Compound  Space group  Case  Theory  Remark  Result
monoclinic HfO2  P21/c  interstitial B, charge -2, spin 1/2, about C1 symmetry, nucleus: O with 4 Hf at 2.12 to 2.27 Å, 2.64 Å from the atom with the most spin  r²SCAN on HSE06 geometries  this charge is never the stable one  quadrupole coupling eQVzz/h of ¹⁷O 0.97 MHz; net spin on the atom (in its Voronoi cell) 0.071 electrons
BCl₃/TiN(111) (Ti-terminated, clean)  -  non-dissociative adsorption, θ = 1.08 nm⁻²  r²SCAN+rVV10  the slab's magnetism is unchecked; the slab's magnetism is probably much exaggerated; at best metastable, as a reacted form is lower in r2SCAN+rVV10  net Bader charge on the adsorbate -1.36 e; work function change on adsorption -0.36 eV; magnitude of the adsorbate's Hirshfeld spin moment 0.39 μB
gaseous Zr(MeCp)F3  -  -  PBE0-D3(BJ)  -  dipole moment 3.35 D; HOMO energy -7.53 eV; calculated HOMO-LUMO gap 6.63 eV; zero-point energy 310.0 kJ/mol; standard entropy at 298 K 440 J/(mol K); harmonic wavenumber of the strongest infrared band 629 cm-1
free pair of neutral phosphorus and potassium atoms  -  lowest electronic state found, interaction energy divided by the bare nuclear Coulomb repulsion  scalar-relativistic r²SCAN  not checked against measurements  screening function (1 Å apart) 0.0202; screening function (1.1 Å apart) 0.0143; screening function (1.2 Å apart) 0.0100; screening function (1.3 Å apart) 0.00709; screening function (1.4 Å apart) 0.00506; screening function (1.5 Å apart) 0.00366
AlN(0001), with NH2 on three in four of the top Al atoms and NH3 on the rest, carrying the product of N-H* + MoOCl4 → N-MoOCl3* + HCl  -  H2 adsorbed, 1.00 nm² cell  ωB97M-V//r²SCAN+rVV10  not checked against measurements; the polar slab has an unscreened field; the precursor's own reaction is doubtful; the reference surface relaxed to a lower form  molecular adsorption energy (negative if bound) -0.12 eV
Hf₃P₂  Pnma  crystal structure from r²SCAN, cell edges b, c, a in order of increasing length  PBEsol + Boltzmann transport with a constant relaxation time  the same calculation in r2SCAN missed its lab check on Hall coefficients for a constant mean free path  ordinary weak-field Hall coefficient at 295 K (negative if electron-like) (field along a) -9.92 ×10⁻¹⁰ m³/C; ordinary weak-field Hall coefficient at 295 K (negative if electron-like) (field along b) -28.3 ×10⁻¹⁰ m³/C; ordinary weak-field Hall coefficient at 295 K (negative if electron-like) (field along c) 2.62 ×10⁻¹⁰ m³/C; ordinary weak-field Hall coefficient at 295 K (negative if electron-like) (averaged over directions) -11.9 ×10⁻¹⁰ m³/C
clean (111) surface of rhodium  -  surface Rh atom (bonded to H and 9 Rh; level with the adsorbate-free surface's top heavy atom; one of 2 alike) beside reacted SiH(NMe2)3 (split into C6H18N3Si (on Rh) and H (on Rh)), coverage 1.01 × 10¹⁴ cm⁻²  r²SCAN ΔSCF on r²SCAN+rVV10 geometries  its lab check passed, but had no case like this; other products may be lower  core-level Rh 3d5/2 binding energy (from the Fermi level, calibrated to one measured line) 306.74 eV; core-level Rh 3d5/2 binding-energy shift (relative to the substrate's own line) -0.48 eV; initial-state part of the Rh 3d5/2 shift (relative to the substrate's own line) -0.54 eV; final-state (screening) part of the Rh 3d5/2 shift (relative to the substrate's own line) 0.06 eV
PO* on Si-terminated PtSi(011) (setting with b < a < c)  -  -  rev-vdW-DF2  this method missed its lab check  formation energy (against H2O(g), PH3(g) and H2(g)) -1.26 eV
titanium atom replacing tungsten in a free-standing 2H-WS₂ monolayer  -  -  DFT-HSE06  a lower bound, as the guest's own compounds aren't counted; not checked against measurements  formation energy when neutral (W-rich, with Ti from hcp Ti) -0.25 eV; formation energy when neutral (S-rich, with Ti from hcp Ti) -3.00 eV
ordered Hf₀.₅Zr₀.₅O₂  Pc  manganese replacing hafnium (MnHf), M_tot = 3 μ_B at q = 0, M_tot = 4 μ_B at q = -1  DD-r²SCAN  -  mass-weighted displacement ΔQ between the charge states (0/-1) 2.88 amu^½ Å; largest displacement of an atom between the charge states (0/-1) 0.35 Å
free pair of neutral gold and mercury atoms  -  energies in the center-of-mass system, collision at zero impact parameter, lowest state found  scalar-relativistic Hartree-Fock  not checked against measurements  distance of closest approach (at 1 eV) 2.311 Å; distance of closest approach (at 3 eV) 2.114 Å; distance of closest approach (at 10 eV) 1.864 Å; distance of closest approach (at 30 eV) 1.613 Å; distance of closest approach (at 100 eV) 1.320 Å; distance of closest approach (at 300 eV) 1.056 Å
the reaction Cu(iPr-amd)* → Cu(CH3CH(CH2)NC(CH3)NCH(CH3)CH3)* + H* on Al-terminated θ-CuAl2(001) precovered with 15.9 Al per nm²  -  1.83 nm² cell, iPr-amd: N,N'-diisopropylacetamidinate  harmonic transition-state theory on r²SCAN+rVV10//rev-vdW-DF2  the same calculation in rev-vdW-DF2 missed its lab check on clean surfaces' barriers; may be too fast, as any rise to the separated fragments isn't counted  log10 of the forward rate constant in s⁻¹ (200 °C) -6.1; log10 of the forward rate constant in s⁻¹ (300 °C) -2.8; log10 of the forward rate constant in s⁻¹ (400 °C) -0.5; log10 of the reaction probability per collision from the gas (300 °C) 0.0
α-cristobalite SiO₂(101) at a single-silanol coverage of 4.9 groups/nm²  -  etch step (*O)2TiF2 + HF(g) + H2O(g) → (*O)TiF3 + *OH + H2O(g) (HF breaking the Ti-O back bond, with H2O as the proton's relay; once the site has reacted with 1 HF; Ti in place of the reacting Si atom; the site also has a dative bond to *OH), supercell cross-section 1.63 nm²  HSE06-D3(BJ)//r²SCAN+rVV10 with a ωB97M-V cluster correction  r2SCAN+rVV10 missed its lab check on barriers  activation barrier (from the adsorbed state) 0.59 eV; transition-state energy (relative to the separated reactants) -0.68 eV; reverse barrier (from the adsorbed products) 0.16 eV; overall barrier (largest rise from any state to a later one, desorption included) 0.90 eV
gaseous Si(nBu)Cl3  -  name: butyltrichlorosilane  B2GP-PLYP-D3(BJ)//ωB97X-D3(BJ)  -  adiabatic electron affinity 0.25 eV
ScAl₃  Pm3̄m  rhodium replacing aluminum (RhAl)  PBEsol + defect scattering theory  not checked against measurements  residual resistivity in the dilute limit 19.7 μΩ cm per at.%
gaseous BBrI2  -  name: bromodiiodoborane  binary-encounter-Bethe (BEB) theory on Hartree-Fock orbitals with an ωB97M-V threshold  not checked against measurements  total electron-impact ionization cross section at 70 eV 15.4 Å²; total electron-impact ionization cross section at 100 eV 14.1 Å²; total electron-impact ionization cross section at 200 eV 10.4 Å²; total electron-impact ionization cross section at 500 eV 5.71 Å²; total electron-impact ionization cross section at 1000 eV 3.37 Å²